Simulation summary

crystal & symmetry & system & functional & remark & result & experimental value \\
\hline
C4H4I2 & No. 2 & - & G0W0+BSE & - & E_B of the lowest-lying direct exciton 1.011 eV; lowest bright exciton energy 4.130 eV; refractive index n at 589 nm with electron-hole interaction 1.955 & - \\
C2H5NO2 & P31 & at 4 GPa & HSE06+BSE & - & E_B of the lowest-lying direct exciton 3.103 eV; refractive index n at 589 nm with electron-hole interaction 1.719 & - \\
Ba2HfZrF12 & No. 21 & - & HSE06+BSE & - & E_B of the lowest-lying direct exciton 2.468 eV; lowest bright exciton energy 7.349 eV; refractive index n at 589 nm with electron-hole interaction 1.624 & - \\
C7H8O & No. 4 & - & HSE06+BSE & - & E_B of the lowest-lying direct exciton 1.944 eV; lowest bright exciton energy 4.085 eV; refractive index n at 589 nm with electron-hole interaction 1.865 & - \\
high-pressure clinoenstatite (MgSiO3) & - & - & HSE06+BSE & - & E_B of the lowest-lying direct exciton 0.860 eV; lowest bright exciton energy 5.921 eV; refractive index n at 589 nm with electron-hole interaction 1.688 & MgSiO3 (clinoenstatite, P21/c): refractive index 1.66 (at 589 nm) \\
β-cristobalite SiO2 & I-42d & +2.4% biaxial strain in the (100) plane, other dimensions held & HSE06+BSE & - & E_B of the lowest-lying direct exciton 1.340 eV; refractive index n at 589 nm with electron-hole interaction 1.506 & unstrained SiO2 (amorphous, fused silica): refractive index 1.484 (at 313.2 nm); unstrained SiO2 (α-quartz, P3121): exciton binding energy 0.6 eV (single crystal, approximate, absorption edge minus first exciton peak) \\
ScAl6GaN8 & No. 156 & +3.6% uniaxial strain along [0001], other dimensions held & HSE06+BSE & - & E_B of the lowest-lying direct exciton 0.608 eV; lowest bright exciton energy 3.588 eV; 589 nm reflectivity 15.18 %; real part of the complex refractive index at 589 nm 2.277 & - \\
PbC2O4 & No. 15 & - & HSE06+BSE & - & E_B of the lowest-lying direct exciton 1.784 eV & - \\
SO3 & No. 114 & - & HSE06+BSE & - & E_B of the lowest-lying direct exciton 2.364 eV; lowest bright exciton energy 6.175 eV; refractive index n at 589 nm with electron-hole interaction 1.687 & - \\
CSe2 & No. 64 & - & G0W0+BSE & - & E_B of the lowest-lying direct exciton 2.086 eV; lowest bright exciton energy 4.144 eV; refractive index n at 589 nm with electron-hole interaction 1.962 & - \\
SrPbMo2O8 & I-4 & -1.6% uniaxial strain along [001] & HSE06+BSE & doubtful: the k-points may have missed a band edge, or a crossing of bands & E_B of the lowest-lying direct exciton 1.135 eV & - \\
MgB2GeO6 & R-3 & - & HSE06+BSE & - & E_B of the lowest-lying direct exciton 0.844 eV; lowest bright exciton energy 6.004 eV; onset of the high-absorption region (α ≥ 10/μm) 5.872 eV; 589 nm reflectivity 8.658 %; real part of the complex refractive index at 589 nm 1.834 & - \\